Calculations on Tc$_{\mathrm{In}}$ in bixbyite indium oxide in Ia$\bar{3}$, no. 206 (charge +3, spin 1/2, on the In site with 6 O at a mean 2.19 Å, about C2 symmetry, nucleus: In with 6 O at 2.10 to 2.34 Å, 3.4 Å from the atom with the most spin, mean of 2 alike) with DD-PBE0 on HSE06 geometries (remark: the isotropic part lacks core polarization) yield an indium-115 isotropic HFC constant of 95.2 MHz and an anisotropic ¹¹⁵In hyperfine interaction constant b (A∥ = a + 2b) of 5.64 MHz.